DFT results

DFT-LDA gives GdScO3 with the perovskite structure ((110) film, biaxial ε∥ = +2%, SG Pnma) (remark: not checked against measurements; 4f levels left out) a calculated VBM–CBM gap of 4.57 eV.